Task: estimate the r2SCAN, from the optical spectrum result for pyrite-type ruthenium dioxide.
Answer: intraband plasma energy ħω_p 2.62 eV
As measured, RuO2 (P42/mnm) has a plasma energy of 5.22 eV (Drude term of Drude-Lorentz fit, bulk).

Task: estimate the r2SCAN, from the optical spectrum result for Sc4Se4S (P-1).
Answer: intraband plasma energy ħω_p 2.78 eV

Q: What does r2SCAN, from the optical spectrum give for LiMg2Pt3Sb3 (Imm2)?
A: The intraband plasma energy ħω_p is 6.12 eV.

Q: What does r2SCAN, from the optical spectrum give for B2 tin telluride?
A: The intraband plasma energy ħω_p is 6.38 eV.

Task: estimate the r2SCAN, from the optical spectrum result for SrPd2Al2 (P4/nmm).
Answer: intraband plasma energy ħω_p 5.02 eV

Q: What does r2SCAN, from the optical spectrum give for PdBeSi (F-43m)?
A: The intraband plasma energy ħω_p is 8.89 eV.

Q: What does r2SCAN+rVV10, from the optical spectrum give for dihafnium selenide (P6_3/mmc)?
A: The intraband plasma energy ħω_p is 2.29 eV.

Q: What does r2SCAN, from the optical spectrum give for Sr4Au3 (I-43d)?
A: The intraband plasma energy ħω_p is 3.01 eV.

Task: estimate the r2SCAN, from the optical spectrum result for Pt2Ge (Fm-3m).
Answer: intraband plasma energy ħω_p 6.31 eV

Q: What does r2SCAN+rVV10, from the optical spectrum give for Sc2HfSe4 (P2/c) (wavelength: 633, thickness: 200)?
A: The intraband plasma energy ħω_p is 3.65 eV.

Task: estimate the r2SCAN, from the optical spectrum result for LiCaGa (Pnma).
Answer: intraband plasma energy ħω_p 2.26 eV

Task: estimate the r2SCAN+rVV10, from the optical spectrum result for Mg3Al6Pb2C5 (P-3m1) (wavelength: 633, thickness: 10).
Answer: intraband plasma energy ħω_p 5.07 eV

Q: What does r2SCAN, from the optical spectrum give for NbPd2Pt (I4/mmm)?
A: The intraband plasma energy ħω_p is 4.81 eV.

Q: What does PBEsol, from the optical spectrum give for LiWO3 (R3c) (wavelength: 633, thickness: 200)?
A: The intraband plasma energy ħω_p is 4.80 eV.

Task: estimate the r2SCAN, from the optical spectrum result for Tl5O2 (P-3m1).
Answer: intraband plasma energy ħω_p 3.67 eV

Task: estimate the r2SCAN, from the optical spectrum result for BaCu2Al (R-3m).
Answer: intraband plasma energy ħω_p 5.18 eV